First-principles data

When the gas-phase reaction ZnH(nPr) → ZnH2 + propene is calculated with PBE0-D3(BJ) (remark: not checked against measurements), the one-step enthalpy of the transition state relative to the reactants at 298 K is 171.2 kJ/mol and the single-step entropy of activation, ΔS‡, at 298 K and 1 bar is -9 J/(mol K).
We ran CCSD(T)//PBE0-D3(BJ) on the gas-phase reaction RuCp2 + H2O → RuCp(OH) + CpH (remark: not checked against measurements; the saddle lies below the separated products; the barrier from the reactants' complex may be much higher) and found that its one-step enthalpic barrier at 298 K, measured from the isolated reactants is 223.5 kJ/mol.
When the gas-phase reaction Ti(C5Me5)(OiPr)3 → Ti(C5Me5)(OH)(OiPr)2 + propene is calculated with PBE0-D3(BJ) (remark: not checked against measurements), the one-step enthalpy of the transition state relative to the reactants at 298 K is 245.4 kJ/mol and the single-step entropy of activation, ΔS‡, at 298 K and 1 bar is -5 J/(mol K).
When the gas-phase reaction WCp2H2 + HF → WCpH2F + CpH is calculated with ωB97M(2)//PBE0-D3(BJ) (remark: not checked against measurements; the barrier from the reactants' complex may be much higher), the one-step enthalpic barrier at 298 K, measured from the isolated reactants is 156.5 kJ/mol.
We ran r²SCAN-D4//ωB97X-D3(BJ) on the gas-phase protolysis Ir(EtCp)(chd) + HI → Ir(chd)I + EtCpH (EtCpH: 1-ethylcyclopentadiene, chd: 1,3-cyclohexadiene) (remark: the same calculation in ωB97M-V missed its lab check on activation energies; the saddle lies below the separated products) and found that its ΔH‡(298 K) relative to separated reactants on the singlet surface is 60.1 kJ/mol.
When the gas-phase reaction SiH3Ph → SiH2 + C6H6 is calculated with r²SCAN-D4//PBE0-D3(BJ) (remark: not checked against measurements), the one-step enthalpy of the transition state relative to the reactants at 298 K is 254.2 kJ/mol.
When the gas-phase reaction SbI3 + NH3 → SbI2(NH2) + HI is calculated with ωB97M(2)//ωB97M-V (remark: not checked against measurements; the saddle lies below the separated products; the barrier from the reactants' complex may be much higher), the one-step enthalpic barrier at 298 K, measured from the isolated reactants is 72.0 kJ/mol.
When the gas-phase reaction Sn(OiPr)4 + HF → SnF(OiPr)3 + iPrOH is calculated with ωB97M(2)//PBE0-D3(BJ) (remark: not checked against measurements; the saddle lies below the separated products; the reactants first form a complex; the barrier from the reactants' complex may be much higher), the one-step enthalpic barrier at 298 K, measured from the isolated reactants is -28.7 kJ/mol.
We ran RPBE//PBE0-D3(BJ) on the gas-phase reaction Al(EtCp)I2 → AlHI2 + cyclo[C(CHCH3)CHCHCHCH] (remark: the same calculation in ωB97M-V missed its lab check on main-group barriers; a bond opens before this saddle, over an unknown barrier) and found that its Eyring activation enthalpy at 298 K (single step) is 153.1 kJ/mol.
When the gas-phase reaction Hf(CH3O)(MeCp)2(CH3) + C6H5OH → Hf(OC6H5)(CH3O)(MeCp)(CH3) + MeCpH (second reactant: a molecular model of a phenolic hydroxyl; surface modeled: an oxidised carbon mask, or a resist; MeCpH: 1-methylcyclopentadiene) is calculated with r²SCAN-D4//ωB97X-D3(BJ) (remark: not checked against measurements; part of the path wasn't followed, so the barrier may be higher), the ΔH‡(298 K) relative to separated reactants on the singlet surface is 35.6 kJ/mol.
When the gas-phase reaction AlH2(CH2CHCH2) → AlH + CH3CHCH2 is calculated with r²SCAN-D4//PBE0-D3(BJ) (remark: the same calculation in ωB97M-V missed its lab check on main-group barriers; the saddle lies below the separated products), the Eyring activation enthalpy at 298 K (single step) is 110.4 kJ/mol.
We ran r²SCAN-D4//ωB97X-D3(BJ) on the gas-phase ligand exchange Cu(Me-amd) + Si2H6 → CuH + CH3NC(CH3)N(CH3)SiH2SiH3 (Me-amd: N,N'-dimethylacetamidinate) (remark: not checked against measurements; the saddle lies below the separated products) and found that its ΔH‡(298 K) relative to separated reactants on the singlet surface is -104.8 kJ/mol.